Within PBEsol, AlPtCaBa [R3m, No. 160] is found to have a bulk modulus of 23 GPa.
Within PBEsol, Hg$_{2}$CdBeTe$_{4}$ [P$\bar{4}$2m, No. 111] is found to have a bulk modulus of 46 GPa.
Within PBEsol, ZnCaOTe [P6$_{3}$mc, No. 186] is found to have a bulk modulus of 55 GPa.
Within SG4, MoZrN [P4/nmm, No. 129] is found to have a bulk modulus of 264 GPa.
Within SevenNet-0 (machine-learned potential), Ga$_{3}$InSb$_{2}$As$_{2}$ [Amm2, No. 38] is found to have a bulk modulus of 45 GPa.
AgRhWV [Pmmm, No. 47] was studied in HSE12, where its bulk modulus equals 247 GPa.
InCdTlI$_{2}$Br$_{4}$ [C2, No. 5] was studied in PBEsol, where its bulk modulus equals 17 GPa.
AgSrSi [I$\bar{4}$m2, No. 119] was studied in PBEsol, where its bulk modulus equals 56 GPa.